Computed values

Na2WO4 in Fd-3m
functional: r2SCAN+rVV10
magnetic moment: 0.0 μB per atom

Hf5N2 in #15, V as a dilute alloying solute
functional: DFT (LDA)
heat of solution of V on Hf's site: 0.85 eV
heat of solution of V on Hf's site at saturation: 0.86 eV
change of volume by one atom of V on Hf's site: -6.1 Å³

La4Si3 in I-43d
functional: DFT-PBEsol
shear modulus: 31 GPa
Young's modulus: 79 GPa

spinel CuTi2S4 in Fd-3m
functional: DFT-PBEsol
formation energy: -1.2 eV per atom

Mg8Hg8Si16BiAs31 in #1
functional: r2SCANh
volume: 24 Å³ per atom

Sn3Ta13 in #38
functional: DFT (r2SCAN)
bulk modulus: 187 GPa

(010)-oriented Pb2Se5 surface in #1
functional: r2SCAN+rVV10
remark: may be polar
surface energy: 0.4 J/m²

(001)-oriented AuCa2N surface in #63
functional: r2SCAN+rVV10
surface energy: 0.8 J/m²